| compound | system | functional | remark | absolute IR intensity A per cell (E-field perpendicular to the surface) [km/mol] |
|---|---|---|---|---|
| α-cristobalite SiO2(101) with a single-silanol density of 4.9 nm⁻² | band of the antisymmetric deformation of CH3 bonded to O (2 modes per cell) at the reacting site after the step O-HfCl3* + MeOH → O-HfCl2(OMe)* + HCl (earlier: HfCl4 binds at O-H and loses Cl as HCl), 1.6 nm² cell | PBEsol | not checked against measurements; the product may have lower forms | 4.0 |